Computed values

GGA-PBEsol predicts that a (100) film of MgAg2Cu (about 10 Å thick ({110} on the underlying tetragonal axes), with Cd for the outermost Ag) has a density of states within about 0.2 eV of the Fermi level of 0.309 states/eV per atom.

PBEsol+D3(BJ) predicts that the Au2CaSi2 (100) surface [I4/mmm, No. 139] (8.6 Å thick layer) has a density of states within about 0.2 eV of the Fermi level of 0.323 states/eV per atom.

PET-OMat-S (machine-learned potential) gives ZrNbFe2As2 [Pmn21] a shear modulus (Hill average) of 85.16 GPa, a Young's modulus (Hill average) of 221.6 GPa, a highest zone-centre vibration of the computed cell of 303.7 cm⁻¹, a Poisson's ratio (Hill average) of 0.301, a longitudinal speed of sound in a polycrystal of 5.969 km/s and a transverse speed of sound in a polycrystal of 3.183 km/s.

rev-vdW-DF2 predicts that NbSe2Te2W [P3m1, No. 156] has a density of states within about 0.4 eV of the Fermi level of 0.497 states/eV per atom.